Computed values

Task: estimate the HSE06 result for BaCuTiS3 (Cmcm).
Answer: largest sphere-integrated Ti moment magnitude 0.84 μB

Task: estimate the HSE06 result for HgVSbI6 (P312).
Answer: largest sphere-integrated V moment magnitude 2.63 μB and largest sphere-integrated Hg moment magnitude 0.35 μB

Task: estimate the HSE06 result for V(PO4)(OH) (P-1).
Answer: largest sphere-integrated V moment magnitude 0.81 μB

Task: estimate the HSE06 result for TiTa2O6 (C2/m).
Answer: largest sphere-integrated Ti moment magnitude 0.66 μB

Task: estimate the HSE06 result for CsKMnF4 (I4mm).
Answer: largest sphere-integrated Mn moment magnitude 4.23 μB

Q: What does HSE06 give for double perovskite Lu2NiMnO6?
A: The largest sphere-integrated Mn moment magnitude is 2.70 μB and the largest sphere-integrated Ni moment magnitude is 1.68 μB.

Task: estimate the HSE06 result for KMo6S8 (R-3).
Answer: largest sphere-integrated Mo moment magnitude 0.27 μB

Q: What does HSE06 give for C3H3MnNaO6 (P2_13)?
A: The largest sphere-integrated Mn moment magnitude is 4.31 μB.

Q: What does HSE06 give for Ca3AtO6 (R-3)?
A: The largest sphere-integrated O moment magnitude is 0.14 μB.

Q: What does HSE06 give for Fr2CoSiO4 (Cmc21)?
A: The largest sphere-integrated Co moment magnitude is 2.49 μB.

Task: estimate the HSE06 result for YZrS3 (Pnma).
Answer: largest sphere-integrated Zr moment magnitude 0.35 μB

Task: estimate the HSE06 result for Sr2TaMoO6 (I4/m).
Answer: largest sphere-integrated Mo moment magnitude 1.61 μB

Q: What does HSE06 give for YCrI6 (C2)?
A: The largest sphere-integrated Cr moment magnitude is 3.20 μB.

Q: What does HSE06 give for K2RhTe3O12 (R-3m)?
A: The largest sphere-integrated Rh moment magnitude is 0.57 μB.

Task: estimate the HSE06 result for Na5CrCl8 (Cmmm).
Answer: largest sphere-integrated Cr moment magnitude 2.79 μB

Q: What does HSE06 give for CaNiRuP2 (I-4m2)?
A: The largest sphere-integrated Ni moment magnitude is 0.56 μB and the largest sphere-integrated Ru moment magnitude is 0.26 μB.

Q: What does HSE06 give for K2MoBr4F2 (Fmmm)?
A: The largest sphere-integrated Mo moment magnitude is 1.01 μB.

Q: What does HSE06 give for KTlCuBr6 (P1)?
A: The largest sphere-integrated Cu moment magnitude is 0.58 μB.

Q: What does HSE06 give for KFeHBP2O9 (P-1)?
A: The largest sphere-integrated Fe moment magnitude is 4.10 μB.

Task: estimate the HSE06 result for TaNb(PO4)3 (R3c).
Answer: largest sphere-integrated Nb moment magnitude 0.49 μB

Q: What does HSE06 give for CuMgPt2O6 (Cmmm)?
A: The largest sphere-integrated Cu moment magnitude is 0.68 μB.

Task: estimate the HSE06 result for Na2SrV3O9 (P2_1/c).
Answer: largest sphere-integrated V moment magnitude 0.69 μB

Q: What does HSE06 give for K2PbCu(NO2)6 (Fmmm)?
A: The largest sphere-integrated Cu moment magnitude is 0.66 μB.

Task: estimate the HSE06 result for MgMnF4 (C2/c).
Answer: largest sphere-integrated Mn moment magnitude 4.29 μB